DFT results

At the HSE03 level, Zr3In2Al (P4/mmm) shows a density of electronic states g(E) within roughly 0.4 eV on either side of the Fermi level of 0.560 states/eV per atom.